compound  space group  system  functional  remark  result
tetragonal Pt₄Sn  I4/m  -  r2SCAN meta-GGA  -  density of states within about 0.2 eV of the Fermi level 0.683 states/eV per atom
tetragonal La₂CdO₂  I4/mmm  in the La₂ZnO₂ lattice  DFT (PBEsol)  -  lowest optical phonon at the zone centre (negative if imaginary) 79.57 cm⁻¹
orthorhombic silver selenide  Cmcm  -  DFT-LDA  doubtful: it includes the strain energy of another functional's geometry  energy relative to the P212121 structure 34.01 meV/atom
tetragonal Ta₄Pd  I4/mmm  -  HSE06 hybrid DFT  -  formation energy -0.14 eV/atom